Simulation summary

At the HSE06 hybrid DFT level, a random substitutional alloy of In0.75Dy0.25TaO4 (P2/c, no. 13) (remark: 4f levels left out) shows a calculated bandgap of 5.35 eV.
At the r2SCAN with HSE06 band edges level, silicon-site phosphorus in two-layer pseudowollastonite (CaSiO3) (C2/c, no. 15) (crystallographic site 4e, x/a = 0, y/b = 0.84, z/c = 0.25) shows a transition level (1-/1+) above Ev of 4.78 eV and a transition level (1-/1+) below Ec of 1.76 eV.